formula  symmetry  system  method  remark  result
C  Fd-3m  interstitial O, in its lowest form at each charge  DFT-HSE06  -  change in defect formation energy at -1.5% volumetric strain under hydrostatic deformation, charge state 0 429 meV; change in defect formation energy at +1.5% volumetric strain under hydrostatic deformation, charge state 0 -418 meV; formation energy relative to the unstrained crystal at -2% biaxial strain in the (001) plane, most stable orientation, defect charge 0 1025 meV; formation energy relative to the unstrained crystal at +2% biaxial strain in the (001) plane, most stable orientation, defect charge 0 -965 meV; formation energy at -1% strain under [110] uniaxial stress relative to the unstrained crystal, charge state 0, energetically most favourable orientation 39 meV; formation energy at +1% strain under [110] uniaxial stress relative to the unstrained crystal, charge state 0, energetically most favourable orientation -445 meV
diamond cubic Si  Fd-3m  Zr on Si's site, in its lowest form at each charge  DFT-HSE06  -  change in defect formation energy at -1.5% volumetric strain under hydrostatic deformation, charge state 0 53 meV; change in defect formation energy at +1.5% volumetric strain under hydrostatic deformation, charge state 0 -61 meV; formation energy relative to the unstrained crystal at -2% biaxial strain in the (001) plane, most stable orientation, defect charge 0 49 meV; formation energy relative to the unstrained crystal at +2% biaxial strain in the (001) plane, most stable orientation, defect charge 0 -139 meV; formation energy at -1% strain under [110] uniaxial stress relative to the unstrained crystal, charge state 0, energetically most favourable orientation -46 meV; formation energy at +1% strain under [110] uniaxial stress relative to the unstrained crystal, charge state 0, energetically most favourable orientation -87 meV
beta-Si3N4  P63/m  Hg on Si's site, in its lowest form at each charge  DFT-HSE06  the supercell may bias an open shell's anisotropy; not checked against measurements  formation energy change ΔE_form at the VBM for defect charge -1 and a -1.5% hydrostatic change in cell volume 368 meV; formation energy change ΔE_form at the VBM for defect charge -1 and a +1.5% hydrostatic change in cell volume -366 meV; strain-induced shift in formation energy under -2% in-plane biaxial strain on (001), q = -1, EF = E_VBM 646 meV; change in defect formation energy at -1% strain under uniaxial stress along [100] for charge state -1, most favorable orientation, Fermi level at the VBM 7 meV; change in defect formation energy at +1% strain under uniaxial stress along [100] for charge state -1, most favorable orientation, Fermi level at the VBM -179 meV
o-HfO2  Pca2_1  nearest-neighbor F(O)–H(i) pair, in its lowest form at each charge  DFT-HSE06  the pair may not be bound; not checked against measurements  formation energy change ΔE_form at the VBM for defect charge +2 and a -1.5% hydrostatic change in cell volume 59 meV; formation energy change ΔE_form at the VBM for defect charge +2 and a +1.5% hydrostatic change in cell volume -72 meV; strain-induced shift in formation energy under -2% in-plane biaxial strain on (001), q = +2, EF = E_VBM 140 meV; strain-induced shift in formation energy under +2% in-plane biaxial strain on (001), q = +2, EF = E_VBM -139 meV; change in defect formation energy at -1% strain under uniaxial stress along [100], charge state +2, Fermi level at the VBM 60 meV; change in defect formation energy at +1% strain under uniaxial stress along [100], charge state +2, Fermi level at the VBM -60 meV
monoclinic Ga2O3  -  nearest-neighbor F(O)–H(i) pair, in its lowest form at each charge  DFT-HSE06  not checked against measurements  change in defect formation energy at -1.5% volumetric strain under hydrostatic deformation, charge state 0 121 meV; change in defect formation energy at +1.5% volumetric strain under hydrostatic deformation, charge state 0 -118 meV; formation energy at -2% (001) biaxial strain relative to the unstrained crystal, q = 0 86 meV; formation energy at +2% (001) biaxial strain relative to the unstrained crystal, q = 0 -76 meV; strain-induced shift in formation energy for charge state q = 0, uniaxial stress along [100], ε = -1% 30 meV; strain-induced shift in formation energy for charge state q = 0, uniaxial stress along [100], ε = +1% -26 meV
ordered Hf0.5Zr0.5O2  Pc  v(Zr), an ordered alloy, in its lowest form at each charge  DFT-HSE06  not checked against measurements  formation energy change ΔE_form at the VBM for defect charge -4 and a -1.5% hydrostatic change in cell volume 202 meV; formation energy change ΔE_form at the VBM for defect charge -4 and a +1.5% hydrostatic change in cell volume -206 meV; strain-induced shift in formation energy under -2% in-plane biaxial strain on (001), q = -4, EF = E_VBM 135 meV; strain-induced shift in formation energy under +2% in-plane biaxial strain on (001), q = -4, EF = E_VBM -286 meV; change in defect formation energy at -1% strain under uniaxial stress along [100], charge state -4, Fermi level at the VBM -47 meV; change in defect formation energy at +1% strain under uniaxial stress along [100], charge state -4, Fermi level at the VBM 32 meV
InGaZnO4  P2/m  nearest-neighbor Hf(In)–Li(Zn) pair, with its cations ordered, in its lowest form at each charge  DFT-HSE06  the pair may not be bound; the supercell may bias an open shell's anisotropy; not checked against measurements  formation energy change ΔE_form at the VBM for defect charge +2 and a -1.5% hydrostatic change in cell volume 46 meV; formation energy change ΔE_form at the VBM for defect charge +2 and a +1.5% hydrostatic change in cell volume -55 meV; strain-induced shift in formation energy under -2% in-plane biaxial strain on (001), q = +2, EF = E_VBM -183 meV; change in defect formation energy at -1% strain under uniaxial stress along [100], charge state +2, Fermi level at the VBM 1 meV; change in defect formation energy at +1% strain under uniaxial stress along [100], charge state +2, Fermi level at the VBM -3 meV
rutile SnO2  P4_2/mnm  Ga(Sn), in its lowest form at each charge  DFT-HSE06  the supercell may bias an open shell's anisotropy; not checked against measurements  formation energy change ΔE_form at the VBM for defect charge +1 and a -1.5% hydrostatic change in cell volume -35 meV; formation energy change ΔE_form at the VBM for defect charge +1 and a +1.5% hydrostatic change in cell volume 27 meV; strain-induced shift in formation energy under -2% in-plane biaxial strain on (001), q = +1, EF = E_VBM -48 meV; strain-induced shift in formation energy under +2% in-plane biaxial strain on (001), q = +1, EF = E_VBM -9 meV; change in defect formation energy at -1% strain under uniaxial stress along [100], charge state +1, Fermi level at the VBM -7 meV; change in defect formation energy at +1% strain under uniaxial stress along [100], charge state +1, Fermi level at the VBM -1 meV